Compound  Symmetry  System  Theory  Remark  Result
Fe5Ni  Cmmm  -0.75% biaxial strain in the (001) plane  DFT-PBE  -  maximum first-shell Ni–neighbour separation r_max 2.491 Å; out-of-plane strain ε⊥ for the (001) orientation 0.588 %
GaScO3  R32  -  RPBE  doubtful  harmonic mean of the directional hole effective masses 1.397 m_e
CuHfN2  P3m1  -  PET-MAD-S 1.6 (machine-learned potential)  -  bulk elastic modulus 209 GPa
LuAg2In  Fm-3m  -  PET-OMAD-S (machine-learned potential)  -  volume 19.8 Å^3/atom
Sn3GeSSe7  -  2D slab, biaxially strained in plane by -1%  PBE+D3(BJ)  -  harmonic mean of the directional hole effective masses 0.335 m_e
SnGeSiO6  P2  -  HSE06@PBE  -  computed minimum direct energy gap 4.811 eV
La3Ir8Ag  R3m  +0.75% isotropic strain within the (0001) plane  DFT-PBEsol  -  density of states within about 0.4 eV of the Fermi energy 0.766 states/eV per atom; strain energy 2.156 meV atom⁻¹; average in-plane stress (tensile positive) 2.600 GPa
SnTiC2  R-3m  -  SevenNet-l3i5 (machine-learned potential)  -  wavenumber of the lowest-lying optical phonon at the Brillouin zone centre (negative if imaginary) 89.00 1/cm